Simulation summary

DFT-HSE06 predicts that CaAl4As4Se (space group R3m) has a calculated band gap of 1.9 eV.

MS-PBEl gives tetragonal Cd1 Mg2 O5 Zn2 (space group No. 119) a calculated band gap of 1.3 eV.